Calculated properties

* B-Ta2O5, F_{O}, site 8f (2 × Ta, mean bond length 1.92 Å): r2SCAN shortest F–Ta bond length, q = 0 2.05 Å, Δr(F) from the lattice site, q = 0 0.09 Å
* anosovite-type Ta3N5, F_{i}: HSE06 (remark: the guest may have taken a host atom's site) shortest F–Ta bond length, q = +3 2.15 Å, shortest F–Ta bond length, q = +1 2.15 Å